Co at the Σ7 (111) twist grain boundary in fcc Cu, substituting for Cu, 0.86 solute atoms per nm² by PBEsol + Landauer transport (remark: the same calculation in r2SCAN missed its lab check on pure metals' clean boundaries; the solute hardly binds there; the solute's site lies off the boundary plane; the solute changed the boundary's structure; what a magnetic solute adds depends strongly on the functional; may not be converged) -> excess specific resistance relative to the clean boundary 0.075 fΩ m², RA product 0.181 fΩ m², average electron reflection coefficient 16.8 %, area-normalized Landauer conductance 0.9277 ×10¹⁵ S/m²
Al at the Σ7 (21-30)[0001] STGB in hcp Ru, substitutional (Ru replaced), solute loading 3.28 atoms per nm² by r²SCAN + Landauer transport (remark: this method missed its lab check on pure metals' clean boundaries; may not be converged) -> excess specific resistance relative to the clean boundary 0.197 fΩ m², RA product 0.772 fΩ m², average electron reflection coefficient 53.1 %, area-normalized Landauer conductance 0.6871 ×10¹⁵ S/m²
Ni substituting for Ru at the Σ3 (111)[1-10] symmetric tilt grain boundary in CsCl-type RuAl, 3.24 solute atoms per nm² by r²SCAN + Landauer transport (remark: this method missed its lab check on pure metals' clean boundaries; the solute hardly binds there; the solute's site lies off the boundary plane; may not be converged) -> excess specific resistance relative to the clean boundary -0.32 fΩ m², RA product 1.19 fΩ m², average electron reflection coefficient 62.2 %, area-normalized Landauer conductance 0.5239 ×10¹⁵ S/m²
Ta at the Σ7 (321)[-111] symmetric tilt grain boundary in bcc Mo, substituting for Mo, 2.69 solute atoms per nm² by LAK + Landauer transport (remark: the same calculation in r2SCAN missed its lab check on pure metals' clean boundaries; may not be converged) -> excess specific resistance relative to the clean boundary 0.080 fΩ m², RA product 0.882 fΩ m², average electron reflection coefficient 50.2 %, area-normalized Landauer conductance 0.5694 ×10¹⁵ S/m²